Simulation summary

Calculations on the (11-20) surface of Au2SbTe (space group R-3m) (8.1 Å film) with MACE-MPA-0 (machine-learned potential) yield a surface energy per unit area of 0.40 J/m2.
Calculations on the (100) face of tetragonal BFe2 (space group No. 140) (d_slab = 5.0 Å) with SevenNet-0 (machine-learned potential) yield a surface energy per unit area of 3.33 J/m2.
With hybrid DFT (HSE06), we obtain for the (100) face of tetragonal B2IrLaRu (space group No. 119) (d_slab = 7.8 Å) (remark: doubtful: it includes the strain energy of another functional's geometry) a surface energy per unit area of 2.29 J/m2.
With hybrid DFT (HSE06), we obtain for the (10-10) surface of beta-Cr2N (space group P-31m) (16.3 Å film) (remark: doubtful: it includes the strain energy of another functional's geometry) a surface energy per unit area of 2.36 J/m2.
With rev-vdW-DF2, we obtain for the (010) surface of Tl2HgSe2 (space group Pbam) (11.4 Å film) (remark: doubtful: it includes the strain energy of another functional's geometry) a surface energy per unit area of 0.36 J/m2.
Calculations on the (11-20) face of rhombohedral AlCuSe2 (space group No. 160) (d_slab = 7.9 Å) with DFT (r2SCAN) yield a surface energy per unit area of 0.28 J/m2.
With hybrid DFT (HSE06), we obtain for the (11-20) surface of Ta2WN3 (space group P-6m2) (8.7 Å film) (remark: doubtful: it includes the strain energy of another functional's geometry) a surface energy per unit area of 2.65 J/m2.
With DFT (r2SCAN), we obtain for the (110) face of orthorhombic HfNbSi6Ti (space group No. 44) (d_slab = 9.1 Å) a surface energy per unit area of 1.54 J/m2.
Calculations on the (11-20) face of hexagonal Co2NiPd (space group No. 187) (d_slab = 5.1 Å) with DFT (PBEsol) yield a surface energy per unit area of 2.30 J/m2.
Calculations on the (110) face of tetragonal NbRu4Y3 (space group No. 123) (d_slab = 11.6 Å) with vdW-DF-cx (remark: doubtful: it includes the strain energy of another functional's geometry) yield a surface energy per unit area of 2.04 J/m2.
With hybrid DFT (HSE06), we obtain for the (010) face of orthorhombic MoNbP3Ta (space group No. 38) (d_slab = 8.1 Å) (remark: doubtful: it includes the strain energy of another functional's geometry) a surface energy per unit area of 2.73 J/m2.
With PET-OMAD-S (machine-learned potential), we obtain for the (001) surface of RuSnSe (space group P21/c) (8.8 Å film) a surface energy per unit area of 0.88 J/m2.